{"formula": "3.0×10²¹ cm⁻³ Be-doped SiC (polytype 4H, P63mc, C-site dopant fraction 6.25%)", "case": "periodic array of neutral dopants, site beside 4 Si (quasi-cubic), at the undoped r2SCAN lattice, site symmetry 3m, no spin-orbit coupling", "xc": "LAK on r²SCAN geometries", "remark": "not checked against measurements; another form is close in energy, and other methods may prefer it; the valence band edge is ill-defined", "theoretical mean energy of the third-lowest majority-spin impurity band in the gap (above the valence band edge) [eV]": 1.42, "theoretical bottom of the third-lowest majority-spin impurity band in the gap (above the valence band edge) [eV]": 0.82, "theoretical top of the third-lowest majority-spin impurity band in the gap (above the valence band edge) [eV]": 2.12, "filling of the third-lowest majority-spin impurity band in the gap [%]": 33, "share on Be of the third-lowest majority-spin impurity band in the gap [%]": 30, "share on Be's neighbors of the third-lowest majority-spin impurity band in the gap [%]": 36}